## metathesis reaction TiBr4 + GeH4 → TiHBr3 + GeH3Br in the gas phase
r²SCAN-D4//ωB97X-D3(BJ) results
remark: not checked against measurements
reaction enthalpy ΔHr (298 K): 115.8 kJ/mol

## metathesis reaction Si(OCH3)4 + GeH4 → SiH(OCH3)3 + GeH3OCH3 in the gas phase
CCSD(T)//ωB97X-D3(BJ) results
remark: not checked against measurements
reaction enthalpy ΔHr (298 K): 101.9 kJ/mol